Computed values

HSE06+SOC gives the GaAs–InxGa1−xAs (x = 0.3125) heterointerface, strained to In0.3125Ga0.6875As (001) a conduction-band edge of In0.3125Ga0.6875As above that of GaAs of -0.236 eV, a valence-band edge of GaAs above that of In0.3125Ga0.6875As of 0.0753 eV, a calculated energy gap of GaAs of 0.954 eV and a calculated energy gap of In0.3125Ga0.6875As of 0.793 eV.
HSE06+SOC predicts that InP0.4375Sb0.5625/In0.375Ga0.625As0.3125Sb0.6875 on GaSb(001) has a conduction-band edge of In0.375Ga0.625As0.3125Sb0.6875 above that of InP0.4375Sb0.5625 of 0.0182 eV, a valence-band edge of InP0.4375Sb0.5625 above that of In0.375Ga0.625As0.3125Sb0.6875 of -0.0854 eV, a calculated energy gap of InP0.4375Sb0.5625 of 0.376 eV and a calculated energy gap of In0.375Ga0.625As0.3125Sb0.6875 of 0.308 eV.
HSE06+SOC predicts that the ZnxMg1−xTe (x = 0.5625)–HgxZn1−xTe (x = 0.5) heterointerface, strained to Zn0.5625Mg0.4375Te (001) has a conduction-band edge of Hg0.5Zn0.5Te above that of Zn0.5625Mg0.4375Te of -1.04 eV, a valence-band edge of Zn0.5625Mg0.4375Te above that of Hg0.5Zn0.5Te of -0.586 eV, a calculated energy gap of Zn0.5625Mg0.4375Te of 2.33 eV and a calculated energy gap of Hg0.5Zn0.5Te of 0.705 eV.
HSE06+SOC gives the Zn0.375Cd0.625S0.0625Se0.9375–AlAs1−xSbx (x = 0.5) heterointerface, strained to InP (110) (remark: this method failed a lab check: barrier for electrons) a conduction-band edge of AlAs0.5Sb0.5 above that of Zn0.375Cd0.625S0.0625Se0.9375 of 0.860 eV.
HSE06+SOC gives the Si1−xGex (x = 0.03125)–Si1−xGex (x = 0.625) heterointerface, strained to Si (110) a conduction-band edge of Si0.375Ge0.625 above that of Si0.96875Ge0.03125 of 0.124 eV, a valence-band edge of Si0.96875Ge0.03125 above that of Si0.375Ge0.625 of -0.643 eV, a calculated energy gap of Si0.96875Ge0.03125 of 1.09 eV and a calculated energy gap of Si0.375Ge0.625 of 0.575 eV.
HSE06+SOC gives the AlAs1−xSbx (x = 0.1875)–InxGa1−xAs (x = 0.3125) heterointerface, strained to In0.75Ga0.25P (001) a conduction-band edge of In0.3125Ga0.6875As above that of AlAs0.8125Sb0.1875 of -0.543 eV, a valence-band edge of AlAs0.8125Sb0.1875 above that of In0.3125Ga0.6875As of -0.198 eV, a calculated energy gap of AlAs0.8125Sb0.1875 of 1.53 eV and a calculated energy gap of In0.3125Ga0.6875As of 0.787 eV.
HSE06+SOC predicts that ZnO/Mg0.375Zn0.625O on GaN(10−10) has a conduction-band edge of Mg0.375Zn0.625O above that of ZnO of 0.477 eV, a calculated energy gap of ZnO of 2.47 eV and a calculated energy gap of Mg0.375Zn0.625O of 3.33 eV.
HSE06+SOC gives the AlP1−xSbx (x = 0.4375)–GaP1−xSbx (x = 0.5) heterointerface, strained to AlAs (001) a conduction-band edge of GaP0.5Sb0.5 above that of AlP0.5625Sb0.4375 of 0.412 eV, a valence-band edge of AlP0.5625Sb0.4375 above that of GaP0.5Sb0.5 of -0.408 eV, a calculated energy gap of AlP0.5625Sb0.4375 of 1.28 eV and a calculated energy gap of GaP0.5Sb0.5 of 1.28 eV.
HSE06+SOC predicts that the ZnS0.375Se0.4375Te0.1875–ZnSe heterointerface, strained to GaAs (001) has a conduction-band edge of ZnSe above that of ZnS0.375Se0.4375Te0.1875 of -0.0531 eV, a valence-band edge of ZnS0.375Se0.4375Te0.1875 above that of ZnSe of 0.231 eV, a calculated energy gap of ZnS0.375Se0.4375Te0.1875 of 2.14 eV and a calculated energy gap of ZnSe of 2.32 eV.
HSE06+SOC predicts that the Ge1−xSnx (x = 0.125)–Si0.125Ge0.78125Sn0.09375 heterointerface, strained to Ge0.9Sn0.1 (001) has a conduction-band edge of Si0.125Ge0.78125Sn0.09375 above that of Ge0.875Sn0.125 of 0.223 eV, a valence-band edge of Ge0.875Sn0.125 above that of Si0.125Ge0.78125Sn0.09375 of 0.109 eV, a calculated energy gap of Ge0.875Sn0.125 of 0.280 eV and a calculated energy gap of Si0.125Ge0.78125Sn0.09375 of 0.613 eV.
HSE06+SOC gives the InxGa1−xAs (x = 0.875)–In0.8125Al0.0625Ga0.125As heterointerface, strained to GaSb (001) a conduction-band edge of In0.8125Al0.0625Ga0.125As above that of In0.875Ga0.125As of 0.0815 eV, a valence-band edge of In0.875Ga0.125As above that of In0.8125Al0.0625Ga0.125As of 0.0192 eV, a calculated energy gap of In0.875Ga0.125As of 0.218 eV and a calculated energy gap of In0.8125Al0.0625Ga0.125As of 0.319 eV.
HSE06+SOC gives the InxGa1−xN (x = 0.25)–In0.0625Al0.25Ga0.6875N heterointerface, strained to GaN (10−10) a conduction-band edge of In0.0625Al0.25Ga0.6875N above that of In0.25Ga0.75N of 0.687 eV, a calculated energy gap of In0.25Ga0.75N of 2.43 eV and a calculated energy gap of In0.0625Al0.25Ga0.6875N of 3.46 eV.